DFT results

* BaCa3Zr2Ti2O12 (R3m): r²SCAN volumetric mass density 4.604 g/cm³, mean nearest-neighbour (NN) spacing 2.073 Å, cell length a 5.662 Å, unit-cell edge length c 28.36 Å, mean bond length at the Ca site for 12-fold coordination 2.847 Å
* Li3AcAsP (C2/m): HSE volumetric mass density 5.000 g/cm³, mean nearest-neighbour (NN) spacing 2.703 Å, cell length a 16.16 Å, cell length b 4.355 Å, unit-cell edge length c 7.548 Å, angle β between the conventional lattice vectors a and c 117.8 deg
* W4S4Te3Se (Cm): r2SCAN+D3(BJ) volumetric mass density 8.780 g/cm³, mean nearest-neighbour (NN) spacing 2.521 Å, cell length a 27.07 Å, cell length b 3.308 Å, unit-cell edge length c 5.725 Å, angle β between the conventional lattice vectors a and c 102.2 deg
* Ir6Te3S (R3): r²SCAN volumetric mass density 13.65 g/cm³, mean nearest-neighbour (NN) spacing 2.485 Å, cell length a 6.475 Å, unit-cell edge length c 15.76 Å, mean bond length at the Te site for 6-fold coordination 2.634 Å, mean bond length at the S site for 6-fold coordination 2.454 Å
* Cs4Pb4I9Br3 (Pm): HSE volumetric mass density 4.976 g/cm³, mean nearest-neighbour (NN) spacing 3.294 Å, cell length a 10.81 Å, cell length b 4.764 Å, unit-cell edge length c 17.77 Å, angle β between the conventional lattice vectors a and c 90.44 deg
* Mg4Rh8AlSi3 (Pm-3m): r²SCAN volumetric mass density 8.054 g/cm³, mean nearest-neighbour (NN) spacing 2.569 Å, cell length a 5.969 Å, mean bond length at the Si site for 8-fold coordination 2.574 Å, mean bond length at the Al site for 8-fold coordination 2.616 Å
* Y4ZnPdAu2Al8 (Cm): r²SCAN volumetric mass density 6.183 g/cm³, mean nearest-neighbour (NN) spacing 2.711 Å, cell length a 8.768 Å, cell length b 13.59 Å, unit-cell edge length c 5.580 Å, angle β between the conventional lattice vectors a and c 113.2 deg
* LuGaO3 (R-3c): HSE volumetric mass density 9.036 g/cm³, mean nearest-neighbour (NN) spacing 2.002 Å, cell length a 5.390 Å, unit-cell edge length c 12.83 Å, mean bond length at the Lu site for 3-fold coordination 2.161 Å [experimental value: LuGaO3 (phase not stated): density = 8.8 g/cm³]
* CrCl2I (Cmcm): r2SCAN+rVV10 (remark: not the ground state) volumetric mass density 3.657 g/cm³, mean nearest-neighbour (NN) spacing 2.446 Å, cell length a 10.89 Å, cell length b 6.791 Å, unit-cell edge length c 6.132 Å, mean bond length at the Cr site for 4-fold coordination 2.353 Å
* Sc8CoAu5Cu2 (I4/mmm): GGA-PBEsol volumetric mass density 8.903 g/cm³, mean nearest-neighbour (NN) spacing 2.812 Å, cell length a 4.640 Å, unit-cell edge length c 26.52 Å, mean bond length at the Au site for 8-fold coordination 2.879 Å, mean bond length at the Co site for 8-fold coordination 2.810 Å
* ZrNb2Co4Ge4 (Immm): r²SCAN volumetric mass density 8.613 g/cm³, mean nearest-neighbour (NN) spacing 2.443 Å, cell length a 3.761 Å, cell length b 6.565 Å, unit-cell edge length c 12.55 Å, mean bond length at the Nb site for 6-fold coordination 2.760 Å
* Cu2RuPtZn (C2): r²SCAN volumetric mass density 12.32 g/cm³, mean nearest-neighbour (NN) spacing 2.603 Å, cell length a 4.583 Å, cell length b 13.24 Å, unit-cell edge length c 4.568 Å, angle β between the conventional lattice vectors a and c 108.1 deg
* NiPdSi2 (P4mm): r²SCAN volumetric mass density 7.169 g/cm³, mean nearest-neighbour (NN) spacing 2.354 Å, mean bond length at the Ni site for 10-fold coordination 2.579 Å, mean bond length at the Pd site for 10-fold coordination 2.605 Å
* Ti4Pt2Si3Ge (Amm2): r²SCAN volumetric mass density 8.206 g/cm³, mean nearest-neighbour (NN) spacing 2.453 Å, cell length a 3.827 Å, cell length b 8.863 Å, unit-cell edge length c 8.812 Å, mean bond length at the Si site for 9-fold coordination 2.567 Å
* Sr2Pt2Sb3As (Amm2): r²SCAN volumetric mass density 8.153 g/cm³, mean nearest-neighbour (NN) spacing 2.799 Å, cell length a 4.957 Å, cell length b 4.661 Å, unit-cell edge length c 17.73 Å, mean bond length at the As site for 3-fold coordination 2.687 Å
* MoW3Pt4 (Fmm2): r²SCAN volumetric mass density 19.40 g/cm³, mean nearest-neighbour (NN) spacing 2.740 Å, cell length a 5.480 Å, cell length b 8.978 Å, unit-cell edge length c 9.936 Å, mean bond length at the Mo site for 12-fold coordination 2.787 Å
* GaIn4AsPSb3 (Pm): r²SCAN volumetric mass density 5.415 g/cm³, mean nearest-neighbour (NN) spacing 2.641 Å, cell length a 7.630 Å, cell length b 4.442 Å, unit-cell edge length c 18.27 Å, angle β between the conventional lattice vectors a and c 97.82 deg
* MgCd2Y3Cu3 (Amm2): r²SCAN volumetric mass density 6.254 g/cm³, mean nearest-neighbour (NN) spacing 2.810 Å, cell length a 3.922 Å, cell length b 12.89 Å, unit-cell edge length c 7.420 Å, mean bond length at the Mg site for 12-fold coordination 3.097 Å
* BeZn3Te3S (R3m): GGA-PBEsol volumetric mass density 5.340 g/cm³, mean nearest-neighbour (NN) spacing 2.358 Å, cell length a 8.189 Å, unit-cell edge length c 9.959 Å, mean bond length at the Te site for 4-fold coordination 2.565 Å, mean bond length at the S site for 4-fold coordination 2.334 Å
* FeAu5 (C2/m): r²SCAN volumetric mass density 17.02 g/cm³, mean nearest-neighbour (NN) spacing 2.785 Å, cell length a 12.10 Å, cell length b 2.899 Å, unit-cell edge length c 5.967 Å, angle β between the conventional lattice vectors a and c 104.0 deg
* Ca2Pd2SnGe3 (Cm): r²SCAN volumetric mass density 6.464 g/cm³, mean nearest-neighbour (NN) spacing 2.737 Å, cell length a 10.78 Å, cell length b 4.382 Å, unit-cell edge length c 6.849 Å, angle β between the conventional lattice vectors a and c 91.43 deg
* BaInAs (Pnma): r²SCAN volumetric mass density 5.618 g/cm³, mean nearest-neighbour (NN) spacing 2.894 Å, cell length a 7.933 Å, cell length b 5.075 Å, unit-cell edge length c 9.606 Å, mean bond length at the As site for 2-fold coordination 2.766 Å
* Cu2In2SeS3 (C2): r²SCAN volumetric mass density 5.018 g/cm³, mean nearest-neighbour (NN) spacing 2.368 Å, cell length a 12.57 Å, cell length b 5.593 Å, unit-cell edge length c 5.587 Å, angle β between the conventional lattice vectors a and c 116.3 deg
* InGa3S4 (Cm): rev-vdW-DF2 volumetric mass density 4.112 g/cm³, mean nearest-neighbour (NN) spacing 2.371 Å, cell length a 31.87 Å, cell length b 3.669 Å, unit-cell edge length c 6.374 Å, angle β between the conventional lattice vectors a and c 101.5 deg
* RbNbI2Cl4 (P-1): GGA-PBEsol volumetric mass density 3.623 g/cm³, mean nearest-neighbour (NN) spacing 2.579 Å, cell length a 6.310 Å, cell length b 6.688 Å, unit-cell edge length c 6.945 Å, mean nearest-neighbour distance of Cl 2.350 Å
* Zr3TiB2 (Cm): r²SCAN volumetric mass density 5.943 g/cm³, mean nearest-neighbour (NN) spacing 2.274 Å, cell length a 12.22 Å, cell length b 3.222 Å, unit-cell edge length c 4.963 Å, angle β between the conventional lattice vectors a and c 101.1 deg
* ZrMnCu4 (F-43m): GGA-PBEsol volumetric mass density 8.265 g/cm³, mean nearest-neighbour (NN) spacing 2.555 Å, cell length a 6.852 Å, mean bond length at the Cu site for 6-fold coordination 2.423 Å
* Pt2PTe3 (P-3m1): r²SCAN volumetric mass density 9.393 g/cm³, mean nearest-neighbour (NN) spacing 2.592 Å, cell length a 7.915 Å, unit-cell edge length c 5.240 Å, mean bond length at the Pt site for 6-fold coordination 2.628 Å
* Hf2ZrSSe3Te2 (Cm): r2SCAN+D3(BJ) volumetric mass density 6.677 g/cm³, mean nearest-neighbour (NN) spacing 2.663 Å, cell length a 14.26 Å, cell length b 3.815 Å, unit-cell edge length c 9.325 Å, angle β between the conventional lattice vectors a and c 107.5 deg
* CuIr2Al4 (P4/mmm): r²SCAN volumetric mass density 8.927 g/cm³, mean nearest-neighbour (NN) spacing 2.556 Å, cell length a 5.882 Å, unit-cell edge length c 5.977 Å, mean bond length at the Cu site for 8-fold coordination 2.561 Å
* Fe3Ni4Pd (Cmmm): GGA-PBEsol volumetric mass density 9.346 g/cm³, mean nearest-neighbour (NN) spacing 2.476 Å, cell length a 7.144 Å, cell length b 7.178 Å, unit-cell edge length c 3.525 Å, mean bond length at the Pd site for 12-fold coordination 2.547 Å
* La4NiPt3Sn2 (Cm): r²SCAN volumetric mass density 9.668 g/cm³, mean nearest-neighbour (NN) spacing 2.825 Å, cell length a 8.622 Å, cell length b 7.732 Å, unit-cell edge length c 7.711 Å, angle β between the conventional lattice vectors a and c 106.2 deg